First-principles data

amorphous multicomponent oxide with In, Ga and Zn cations in a mole ratio of 3:2:1, O atom (neighbours Zn at 2.02 Å (which has 4 O), Zn at 2.08 Å (4 O), In at 2.13 Å (5 O), In at 2.44 Å (6 O), In at 2.45 Å (5 O); 2.45 Å from the defect) at interstitial H (charge -1; as H on metal; nearest metals In at 1.9 Å, In at 1.9 Å, Zn at 2.3 Å, In at 2.7 Å and Ga at 3.3 Å) by LAK on r2SCAN geometries (remark: such values missed their lab check; a learned potential made the glass; usually not the lowest form at this charge) => NQCC C_Q for ¹⁷O -1.23 MHz, η (EFG) 0.36
Si(100)-(2×1), with one OH and one H on each dimer, and every OH on the same side of the row, O atom (in a molecule with no bond to the surface; bonded to C; accepting 2 H bonds from O) of intact adsorbed acetone, coverage 0.85 per nm² by r2SCAN ΔSCF on r2SCAN+rVV10 geometries (remark: not checked against measurements; the surface is metastable, as it has a lower form; at best metastable, as a reacted form is lower; less sure, as electrons probably drifted into a level that the hole pulls down; a charge-transfer final state, so the main line may lie higher) => core-level O 1s binding-energy shift (relative to O bonded to C in gaseous acetone) -0.63 eV, final-state (screening) part of the O 1s shift (relative to O bonded to C in gaseous acetone) -2.40 eV
reaction Ni(iPr-dad)2* → Ni(CH3CH(CH3)NCHCHNC(CH3)CH3)(iPr-dad)* + H* on Ni/Si-terminated NiSi(111) precovered with 3.9 Cl per nm², 1.54 nm² cell, iPr-dad: 1,4-diisopropyl-1,4-diazabutadiene by harmonic transition-state theory on r2SCAN+rVV10//rev-vdW-DF2 (remark: the same calculation in rev-vdW-DF2 missed its lab check on clean surfaces' barriers; includes a transfer of charge that depends on the cell, and is probably overstated; the layer rearranges into a higher form than its reference, and a lower one may exist; the search may have missed a lower arrangement of the layer; may be too fast, as any rise to the separated fragments isn't counted) => base-10 logarithm of the forward reaction rate constant in s⁻¹ at 200 °C 10.4, base-10 logarithm of the forward reaction rate constant in s⁻¹ at 300 °C 10.6, base-10 logarithm of the forward reaction rate constant in s⁻¹ at 400 °C 10.8
interstitial O near the interface of amorphous Al2O3 on amorphous InGa3Zn2O8, 4.4 Å into the amorphous InGa3Zn2O8 from interface 1, bonded to 1 In + 2 O at charge +2, bonded to 1 Ga + 1 In + 1 Zn at charge -2 by HSE06 (remark: one site in one model; its depth differs with its charge; this method missed its lab check) => a_iso (17O, atom with the most spin, q = +1) -51.3 MHz
the reaction Si3H8* → SiH3SiH2SiH2* + H* on Si-terminated MnP-type RhSi(011) (axes b < a < c) precovered with 4.4 CH2CHCH2 per nm², 1.58 nm² cell by RPBE//rev-vdW-DF2 (remark: not checked against measurements; a bond is so stretched that an adsorbate may be little more than its pieces; the layer rearranges into a higher form than its reference, and a lower one may exist) => reaction energy relative to isolated adsorbed species, without coadsorbate interactions -0.39 eV
prereaction complex for the ligand exchange SiCl₂(CH₃)₂(g) + Al(CH₃)₃(g) → SiCl(CH₃)₃(g) + Al(CH₃)₂Cl(g), multiplicity = 1 by PBE0-D3(BJ)//ωB97X-D3(BJ) (remark: not checked against measurements) => relative enthalpy at 298 K (vs. separated reactants) -31.6 kJ mol⁻¹
α-cristobalite SiO2(101) with 4.9 single silanols per nm², band of the O-H stretch of weakly hydrogen-bonded OH bonded to Si (one mode per cell) at the reacting site before the step Hf-O-H* + SiMe3(NMe2) → Hf-O-SiMe3* + HNMe2 (earlier: HfCl4 binds at O-H and loses Cl as HCl, then H2O replaces the grafted group's Cl with OH, releasing HCl (three times)), 1.6 nm² cell by r2SCAN+rVV10 => average length of the bonds undergoing the stretching vibration 0.969 angstrom, longitudinal interatomic force constant (Cartesian IFC) of the bond 46.8 eV/Å², hydrogen-bonded H···O separation 2.29 angstrom
hydroxylated monoclinic HfO2(-111), with 2.3 terminal OH, 2.3 bridging OH and 2.3 H2O per nm², C atom (in C5HF6O2; bonded to O and 2 C; one of 2 alike) of reacted hexafluoroacetylacetone (enol) (split into C5HF6O2 (on Hf) and H (on O)), coverage 0.76 per nm² by r2SCAN ΔSCF on r2SCAN+rVV10 geometries (remark: not checked against measurements; other products may be lower) => initial-state part of the C 1s shift (relative to C bonded to O and 2 C in gaseous Hhfac, a mean over 2 such atoms) -0.65 eV
nickel monoaluminide (NiAl) (Pm3̄m), Nb diffusing by the vacancy mechanism, on the Al sublattice, in a pair with one Al vacancy by PBEsol on r2SCAN geometries (remark: not checked against measurements; an upper bound; activation energies built on it missed their lab check) => barrier to long-range 3D migration 2.06 eV, highest saddle-point energy for solute jumps, relative to the most stable solute–vacancy pair 1.79 eV
gallium phosphide (GaP), Ag atom occupying a Ga lattice site, spin magnetic moments of 3 and 2 μB in charge states +1 and 0, respectively by r2SCAN (remark: the spin is unsure; one charge would lose its carrier to a band; this method missed its lab check) => E(+/0) - E_VBM -0.09 eV, E_CBM - E(+/0) 1.94 eV
α-quartz germanium dioxide (P3₁21), Ti atom occupying a Ge lattice site, charge +1, spin 1/2, about C1 symmetry, nucleus: O with 1 Ge at 1.76 Å and 1 Ti at 1.77 Å, 2.89 Å from the atom with the most spin by PBEsol on HSE06 geometries (remark: a lower, rearranged state exists) => isotropic hyperfine parameter a for ¹⁷O -4.62 MHz, anisotropic ¹⁷O hyperfine coupling constant b (A∥ = a + 2b) -12.2 MHz, nuclear quadrupole coupling constant of ¹⁷O -3.95 MHz, Voronoi spin population of the atom 0.080 electrons
a-GaZnO (Ga:Zn = 2:1), O atom (neighbours Ga at 1.83 Å (which has 3 O), Ga at 1.84 Å (4 O), Zn at 2.05 Å (4 O); 2.84 Å from the defect) at interstitial H (charge -1; as H on metal; nearest metals Ga at 1.6 Å, Zn at 2.1 Å, Zn at 2.8 Å, Ga at 2.9 Å and Zn at 3.5 Å) by r2SCAN (remark: not checked against measurements; a learned potential made the glass; usually not the lowest form at this charge; includes a lasting rearrangement of the glass; without the cell's charged background, about 0.2 eV higher per unit of positive charge; with the core hole its sign may differ) => O 1s XPS binding energy shift (initial-state approximation) referenced to the mean of all O sites in the defect-free film -0.34 eV, initial-state ΔBE(O 1s) vs. the same atom without the defect -0.44 eV